Calculated properties

crystal	system	theory	mixing energy relative to isostructural In4Ga2TeSe5 and Al4Ga2TeSe5 sheets [meV/atom]
Ga4In3Al5Te2Se10	freestanding sheet	PET-OMat-S (machine-learned potential)	-0.974